formula, symmetry, case, functional, remark, result
ZnInGaO4, R3m, vanadium replacing In, G0W0 from r2SCAN + r2SCAN relaxation energies, less sure for a partly filled d or f shell; the host's gap may be too narrow; not converged with the cell's size; not checked against measurements, transition level ε(2+/+) measured from the VBM 1.57 eV
bixbyite In2O3, Ia-3, "point defect As_{O}, q = +1, As relaxed off-site, no electron–phonon scattering, defect density 1e20 cm⁻³, T = 300 K, relaxation time approximation", r2SCAN + T-matrix and Boltzmann transport, this method missed its lab check on dopants that give free carriers; the defect's scattering is probably a little low, frequency below which phonons contribute 50% of κL 1.2 THz; phonon mean free path (MFP) at which cumulative κ reaches 50% of the total 180 nm
wurtzite GaN co-doped with Be (8.33% of cation sites) and Ge (8.33% of cation sites), -, "zero pressure, one Ga40Be4Ge4N48 SQS", r2SCAN+rVV10, -, average Born effective charge of N perpendicular to the c axis -2.60 e; mean Z*33 of N (3 ∥ c) -2.73 e
beta-Ga2O3, -, "point defect As_{O}, charge +1, on the O site with 3 Ga at 1.84 to 1.94 Å, atom: Ga with 3 O at 1.85 to 1.90 Å and 1 As at 2.29 Å, 2.3 Å from the defect", r2SCAN ΔSCF, "such values missed their lab check, which had only other elements", Ga 2p BE shift referenced to the same crystallographic site in the pristine host 0.34 eV; Ga 2p BE shift referenced to the mean over Ga sites in the pristine host 0.30 eV; initial-state contribution to the Ga 2p core-level shift relative to the same site in the perfect crystal 0.74 eV; final-state term of the Ga 2p CLS (referenced to the equivalent site in the defect-free bulk) -0.40 eV
overlayer of Al2O3 on (001)-oriented In0.5Ga0.5As terminated by cations, -, "As vacancy (charge +3; 1.9 Å into the In0.5Ga0.5As from the interface; nearest its centre are H at 1.3 Å, In at 2.5 Å and In at 2.9 Å) in a stack", PBEsol on HSE06 geometries, atoms' shifts narrowly missed their lab check; one small model of the interface; the alloy is an ordered stand-in; includes a wider rearrangement of the stack; a bond of the stack has broken, initial-state shift in the 3d binding energy of one indium atom caused by the defect centered 2.5 Å away 0.58 eV; initial-state shift in the 3d binding energy of one indium atom caused by the defect centered 2.9 Å away 0.97 eV; initial-state shift in the 2p binding energy of one gallium atom caused by the defect centered 3.1 Å away 0.73 eV; initial-state shift in the 1s binding energy of one oxygen atom caused by the defect centered 3.2 Å away 0.74 eV; initial-state shift in the 2p binding energy of one gallium atom caused by the defect centered 3.3 Å away 0.88 eV; initial-state shift in the 1s binding energy of one oxygen atom caused by the defect centered 3.6 Å away -0.08 eV
"BPSG (Si28B6P4O75 model, Si:B:P = 14:3:2)", -, "one CO2 molecule, one cell's bottleneck, 8 Si/1 B/2 P/11 O ring, center 1.85 Å from nearest pristine-glass atom, min. contact 2.52 Å (C–O)", rev-vdW-DF2 on r2SCAN+rVV10 geometries, not checked against measurements; the glass is a bond-switching model, "permeation activation energy EP (maximum along the most favorable pathway through the glass, measured from the free gas) 0.51 eV; ETS − E_min for diffusion (TS: highest point of the easiest path through the glass, min: lowest-energy site) 0.77 eV"
LiF (100), -, "reaction Li* + F* + NMe3(g) → Li vacancy + LiF(NMe3)(g) at a top Li atom (originally bonded to 5 F), 1.18 nm² supercell", ωB97M-V//r2SCAN+rVV10, not checked against measurements, total reaction energy per atom removed 3.19 eV
"pair of bare W(110) and, as its reference, amorphous HfO2 with 6.7 OH/nm²", -, "initial uptake of tetrakis(dimethylamido)hafnium after the inhibitor trimethoxy(phenyl)silane (100 Pa; a full layer wherever it stays), p_precursor = 10 Pa", transition-state theory on optB88-vdW//r2SCAN+rVV10 (no better than guessing on published processes), "r2SCAN+rVV10 missed its lab check on sticking probabilities; first steps on ideal surfaces, not a film's selectivity; one patch of a glass that a learned potential made; the limits are for a further step that takes 1 s or no time; this approach missed its lab check on selectivity; uptake on HfO2 is rough; uptake on W(110) may be too high", lower bound on the orders of magnitude by which uptake is faster on W(110) than on HfO2 at 150 °C 13.1; lower bound on the orders of magnitude by which uptake is faster on W(110) than on HfO2 at 250 °C 10.7; lower bound on the orders of magnitude by which uptake is faster on W(110) than on HfO2 at 350 °C 9.1; upper end of the range of log10(rate on W(110) / rate on HfO2) for uptake at 150 °C 26.0; upper end of the range of log10(rate on W(110) / rate on HfO2) for uptake at 250 °C 23.7; upper end of the range of log10(rate on W(110) / rate on HfO2) for uptake at 350 °C 22.2
the gas-phase dissociative electron attachment e⁻ + MnCl(CO) → Mn(CO) + Cl⁻, -, -, CCSD(T)//ωB97X-D3(BJ), "not checked against measurements; spin-contaminated; a ligand is only loosely held, with no true bond", thermochemical onset at 0 K 0.31 eV
beta-Si3N4 (0001) with 6.0 OH and 6.0 NH groups per nm², -, "reaction O-H* + Ru(EtCp)(NC4H4) → O-Ru(EtCp)* + pyrrole (Ru(EtCp)(NC4H4) = (ethylcyclopentadienyl)(pyrrolyl)ruthenium), surface cell area 1.50 nm²", rev-vdW-DF2//r2SCAN+rVV10, r2SCAN+rVV10 missed its lab check on barriers; the slab has a lower form, reaction barrier from the adsorbed state 1.09 eV; ETS relative to the separated reactants 0.11 eV
gas-phase dissociative ionization e⁻ + SeMe(CF3) → SeMe + CF3⁺ + 2 e⁻, -, -, CCSD(T)//ωB97X-D3(BJ), not checked against measurements, thermochemical onset at 0 K 11.81 eV
the reaction RuCl2(CO)3* + Si* → RuCl(CO)3* + SiCl* on Ru/Si-terminated CsCl-type RuSi(110), -, -, rev-vdW-DF2, this method puts whole depositions too far uphill, reaction energy for separately adsorbed reactants and products -0.87 eV
nickel atom replacing ruthenium at the Σ3 [1-10](111) symmetric tilt grain boundary in RuAl of CsCl type, -, one impurity atom per 0.62 nm², DFT-r2SCAN, not checked against measurements, "solute binding energy at the most stable site relative to a substitutional site in bulk RuAl, negative if bound 0.18 eV"
L21 Ni2TiGa, -, r²SCAN geometry, LAK + Boltzmann transport with a constant relaxation time, the same calculation in r2SCAN missed its lab check on Hall coefficients for a constant mean free path; the lattice has imaginary phonons at 295 K in one or more functionals; the mean Hall coefficient's sign depends on the scattering that is assumed, weak-field ordinary Hall coefficient at 295 K 0.777 ×10⁻¹⁰ m³/C
H_ad on Cp/Rh(111) with a Cp surface density of 2.5 nm⁻², -, supercell area of 1.57 nm², RPBE//rev-vdW-DF2, the same calculation in rev-vdW-DF2 missed its lab check on clean surfaces; the clean surface's cell may differ in width, ΔΔE_ads vs. clean surface (positive = weaker binding) 0.11 eV
bare AlN(10-10), -, "etch step *AlCl2 + HCl(g) → *AlCl2-Cl + H (on 1 N) (HCl splitting its H-Cl bond; once the site has reacted with 2 HCl), 0.93 nm² cell", HSE06-D3(BJ)//r2SCAN+rVV10, the reference surface relaxed to a lower form; the saddle covers only a later part of the step; the site starts with other ligands than the equation's, "theoretical HOMO–LUMO gap of the thin slab at the transition state, including surface states 3.47 eV"
the gas-phase reaction W(NtBu)2(NMe2)2 → W(NtBu)2H(NMe2) + MeN=CH2, -, -, ωB97M-V//PBE0-D3(BJ), not checked against measurements, "ΔH‡ (298 K), one step 210.1 kJ/mol; Δ‡G (one step, 298 K, 1 bar) 217 kJ/mol; Δ‡G (one step, 500 K, 1 bar) 220 kJ/mol; Δ‡G (one step, 700 K, 1 bar) 223 kJ/mol"
gas-phase dissociative ionization e⁻ + ZnEt2(thf) → ZnEt2⁺ + THF + 2 e⁻, -, thf: tetrahydrofuran, ωB97M-V//ωB97X-D3(BJ), not checked against measurements, thermochemical onset at 0 K 8.54 eV
"Si(100)-(2×1), with one H on each dimer atom", -, "band of the bend of SiH bonded to three Si (2 modes per cell) at the reacting site before the step Si-H* + HfCl4 → Si-Cl* + HfHCl3, 1.2 nm² cell", r2SCAN+rVV10, -, intensity-weighted band centre (harmonic) 619 cm⁻¹; harmonic frequency ω of the deuterated analog (D for H) 458 cm⁻¹
4H-SiC, P63mc, "interstitial H next to interstitial N, in its lowest form at each charge", DFT-HSE06, not checked against measurements, "formation energy change ΔE_form at the VBM for defect charge +1 and a -1.5% hydrostatic change in cell volume 261 meV; formation energy change ΔE_form at the VBM for defect charge +1 and a +1.5% hydrostatic change in cell volume -252 meV; strain-induced shift in formation energy under -2% in-plane biaxial strain on (001), q = +1, EF = E_VBM 754 meV; strain-induced shift in formation energy under +2% in-plane biaxial strain on (001), q = +1, EF = E_VBM -532 meV; strain-induced shift in formation energy for the lowest-energy defect orientation, uniaxial stress along [100], -1% strain, q = +1, EF = E_VBM 115 meV; strain-induced shift in formation energy for the lowest-energy defect orientation, uniaxial stress along [100], +1% strain, q = +1, EF = E_VBM -131 meV"
free-standing (0001) film of 6 cation layers cut from layered hexagonal (P63/mmc) ZnO, -, "pristine surface, indexed using lattice parameters 3.4, 3.4 and 4.4 Å", r2SCAN+rVV10, not checked against measurements, "separation of cation layers 1 and 2 (layer 1 outermost, mean of the two faces) 2.175 Å; separation of cation layers 2 and 3 (layer 1 outermost, mean of the two faces) 2.232 Å; separation of cation layers 3 and 4 (layer 1 outermost, mean of the two faces) 2.219 Å"
hydroxyl-covered (0001) face of alpha-Al2O3 with 15.3 bridged OH groups/nm², -, "band of the bend of OH bonded to two Al (mixed with the bend of OH bonded to two Al and Hf; the 3rd highest in wavenumber of 4 such; 5 modes per cell) at the reacting site after the step O-H* + O-HfCl3* → (O)2HfCl2* + HCl (earlier: HfCl4 binds at O-H and loses Cl as HCl), 1.4 nm² surface cell", DFT-PBEsol, "not checked against measurements; the product may have lower forms; less sure, as it couples to atoms that were held; rough, from few k-points", in-plane infrared intensity Ix + Iy per cell 1900 km/mol
glassy Si2N2O, -, "one H2O molecule, bottleneck of one cell, ring = 6 Si + 3 N + 3 O, d(bottleneck center–nearest atom) = 1.4 Å in the unperturbed host, guest–host d_min = 1.47 Å for H···O", r2SCAN on r2SCAN+rVV10 geometries, "not checked against measurements; a learned potential made the glass; for the intact gas, which may also react with the glass", "permeation activation energy EP (maximum along the most favorable pathway through the glass, measured from the free gas) 4.63 eV; ETS − E_min for diffusion (TS: highest point of the easiest path through the glass, min: lowest-energy site) 5.03 eV"
"W native oxide, modeled as a-WO3 with 4.1 OH/nm²", -, "reaction [C2H3O2]* + Ru(tmm)(CO)3 → [C2H3O2]Ru(tmm)(CO)2* + CO (Ru(tmm)(CO)3 = tricarbonyl(trimethylenemethane)ruthenium) at a full inhibitor layer of acetic acid (bound by AcOH + OH* → C2H3O2* + H2O; 3.4 per nm²), less one molecule per cell,, surface cell area 1.46 nm², p = 10 Pa", transition-state theory on rev-vdW-DF2//r2SCAN+rVV10, not checked against measurements; an unconfirmed saddle; one patch of a glass that a learned potential made; with estimated vibrations, "log10 k_fwd (k_fwd in s⁻¹, adsorbed reactant) at 250 °C -6.0"
the aqueous cleavage of the Si-O bond of Si(OH)2F-OSiH3 (a cluster model of SiO2) by H2PO4⁻, -, "3 further explicit waters, etchant at 1 mol/L, associative path", PBE0-D3(BJ)/SMD//B3LYP-D4, this method missed its lab check; the change with temperature is unreliable, log10(k_Eyring/s⁻¹) per bond at 80 °C with 1 mol/L etchant 4.5; log10(k_Eyring/s⁻¹) per bond at 160 °C with 1 mol/L etchant 4.2
"trisilylamine adsorbed on TiN(111), with a full layer of NH in the places of the next N", -, "intact molecule, surface coverage 1.08 nm^-2", r2SCAN+rVV10, an idealized termination, energy cost of deforming the surface to its adsorbed geometry 0.00 eV; ΔE_def of the adsorbate 0.05 eV; interaction energy of the strained adsorbate and surface in the distortion/interaction analysis -0.56 eV; nonlocal vdW term of the adsorption energy -0.41 eV
MoP, P-6m2, "Co diffusing by the vacancy mechanism, Mo-substitutional, in a pair with V_Mo, rich limits at Δμi = 0 or zero vacancy formation energy, whichever is reached first, without other compounds", DFT-r2SCAN, this method missed its lab check; diffusion in real samples may be far faster, "Ea for diffusion, equilibrium cv, Mo-rich 5.97 eV; Ea for diffusion, equilibrium cv, P-rich 4.56 eV"
HfO2, -, "recoiling Hf atom, monoclinic baddeleyite structure, axes a < b < c, β = 99°, bonded to 7 O, 192-atom cell at 0 K, kicked about 3° off [100], 33° from pointing at a bonded neighbour, on a line that passes 1.1 Å from the O atom 1.7 Å ahead", r2SCAN molecular dynamics, "may be off, as a trajectory didn't conserve energy well", peak displacement of the struck atom (13.1 eV recoil) 1.87 Å; peak displacement of the struck atom (14.3 eV recoil) 2.13 Å
the reaction Ru(acac)3(g) + 9/2 H2(g) → Ru(s) + 3 CH3CCH(g) + 3 C2H2(g) + 6 H2O(g), -, acac: acetylacetonate, RPBE//rev-vdW-DF2, "this method missed its lab check, putting depositions too far uphill", reaction energy (electronic) 8.54 eV; Gibbs free energy change at 200 °C for gaseous reactants and products each at 1 bar 2.81 eV; Gibbs free energy change at 300 °C for gaseous reactants and products each at 1 bar 1.61 eV; Gibbs free energy change at 400 °C for gaseous reactants and products each at 1 bar 0.44 eV
gas-phase reaction Cu(mmp)2 → Cu(mmp) + mmp, -, mmp: 1-methoxy-2-methyl-2-propoxo, a collision-limit estimate on ωB97M(2)//PBE0-D3(BJ), not checked against measurements, upper limit of log10 k∞ (k∞ in s⁻¹) at 200 °C -13.8; upper limit of log10 k∞ (k∞ in s⁻¹) at 300 °C -7.7; upper limit of log10 k∞ (k∞ in s⁻¹) at 400 °C -3.3
amorphous phase of In-Ga-Zn-O with 5:1:3 cation stoichiometry, -, "O atom (neighbours Zn at 2.08 Å (which has 4 O), In at 2.14 Å (5 O), In at 2.15 Å (5 O), In at 2.28 Å (6 O); 2.69 Å from the defect) at an O vacancy (charge 0; the missing O was bonded to 2 In and 2 Zn; nearest metals In at 1.4 Å, Zn at 1.8 Å, Zn at 2.6 Å, In at 2.6 Å and Zn at 3.1 Å)", LAK on r2SCAN geometries, such values missed their lab check; a learned potential made the glass, C_Q(¹⁷O) -2.64 MHz; electric-field-gradient (EFG) asymmetry η 0.81
gaseous H2Se⁺, -, "doublet, cation of: hydrogen selenide", ωB97X-D3(BJ), -, zero-point energy 0.367 eV